Simulation summary

According to DFT (PBEsol), Ge2 Te5 V2 (P-3m1, trigonal) has a spin polarisation near the Fermi level of 95.67 % and a largest spin moment on one atom of 1.963 μB. According to DFT (PBE), a nanosheet of Hf1 Mn1 P1 Te2 (remark: doubtful) has a spin polarisation near the Fermi level of 4.63 %. According to DFT (PBE), Bi2 Fe1 O6 Ru1 (R3, rhombohedral) ((0001)-plane biaxial strain: -1.5%) (remark: doubtful) has a spin polarisation near the Fermi level of 32.20 %. According to DFT (PBE), As1 Mn2 P1 (Pmn2_1, orthorhombic) (+3% biaxial strain in (001), no Poisson relaxation) has a spin polarisation near the Fermi level of -27.64 % and a largest spin moment on one atom of 1.944 μB. According to DFT (PBE), Fe3 Mn3 Pt2 (P-4m2, tetragonal) (remark: not the ground state) has a spin polarisation near the Fermi level of -18.11 % and a largest spin moment on one atom of 3.304 μB. According to DFT (LDA), cubic SrRuO3 (Pm-3m) has a spin polarisation near the Fermi level of 8.52 %, a largest spin moment on one atom of 0.510 μB and an energy relative to the I4/mcm structure of 23.35 meV/atom. Experimentally, SrRuO3 (perovskite, Pnma) has an ordered moment of 1.4 μB (for Ru, neutron diffraction). According to DFT (PBE), Hg8 Pd1 V3 (P4/mmm, tetragonal) (lattice parameters set to V3PdZn8 values) has a spin polarisation near the Fermi level of 6.37 % and a largest spin moment on one atom of 1.602 μB. According to DFT (PBEsol), Cu2 Ni1 Pt1 (Pmm2, orthorhombic) (remark: doubtful) has a spin polarisation near the Fermi level of -32.25 %. At the DFT (PBE) level, a nanosheet of Bi1 Fe1 Sb1 Te4 (remark: doubtful) shows a spin polarisation near the Fermi level of -70.55 %. At the DFT (PBEsol) level, Zr3V3C4 (P3m1) shows a spin polarisation near the Fermi level of 23.35 % and a largest spin moment on one atom of 0.818 μB. According to DFT (PBEsol), MnZn (Pm-3m) (remark: doubtful) has a spin polarisation near the Fermi level of -50.84 %. According to PBE+U, K4CrPtF12 (R-3m) (remark: doubtful: the average over energy may be far from the value at the Fermi level itself, and can even change the other way) has a spin polarisation near the Fermi level of 51.86 %. At the DFT (PBEsol) level, Mn3NiN (Pm-3m) (-0.75% uniaxial strain along [001]) shows a spin polarisation near the Fermi level of 5.29 %, a largest spin moment on one atom of 1.831 μB, an energy relative to the unstrained cell of 0.617 meV/atom and a uniaxial stress, positive in tension of -1.953 GPa. At the vdW-DF-cx level, a nanosheet of S4 Sn1 V1 (remark: doubtful) shows a spin polarisation near the Fermi level of 62.08 % and a largest spin moment on one atom of 0.822 μB. At the PBE+U level, Mn1 O6 Ru1 Y2 (Fm-3m, cubic) shows a spin polarisation near the Fermi level of -5.31 % and a largest spin moment on one atom of 3.378 μB. At the DFT (PBEsol) level, Cu1 N2 W1 (P6_3/mmc, hexagonal) shows a spin polarisation near the Fermi level of -51.70 % and a largest spin moment on one atom of 0.344 μB. According to rSCAN, B4 Co6 Li1 (P-6m2, hexagonal) (lattice parameters set to LiCo6P4 values) has a spin polarisation near the Fermi level of -42.94 % and a largest spin moment on one atom of 1.651 μB. According to DFT (PBE), Nb1 O6 Ru1 Sr2 (P4/mmm, tetragonal) (remark: doubtful) has a spin polarisation near the Fermi level of -44.54 %. At the DFT (LDA) level, Co2 Fe1 Ni1 (P4/mmm, tetragonal) (uniaxial [100] strain of +2%) shows a spin polarisation near the Fermi level of -29.02 %, a largest spin moment on one atom of 2.392 μB, an energy relative to the unstrained cell of 2.128 meV/atom and a uniaxial stress, positive in tension of 3.529 GPa. According to DFT (PBEsol), Ga1 Se4 V1 (Cmmm, orthorhombic) (remark: doubtful) has a spin polarisation near the Fermi level of 32.85 %. According to DFT (LDA), VSn2S6 (P-3m1) (at 3 GPa) has a spin polarisation near the Fermi level of 74.07 % and a largest spin moment on one atom of 1.013 μB. At the DFT (PBEsol) level, Co5 La1 (P6/mmm, hexagonal) (lattice parameters set to LaPt5 values) shows a spin polarisation near the Fermi level of -82.34 % and a largest spin moment on one atom of 1.819 μB. According to DFT (PBE), O6 Ru1 Sr2 Ti1 (I4/m, tetragonal) has a spin polarisation near the Fermi level of -79.61 %. According to RPBE, Sb2TaMoO8 (I-4) (remark: doubtful: the average over energy may be far from the value at the Fermi level itself, and can even change the other way) has a spin polarisation near the Fermi level of 53.86 %.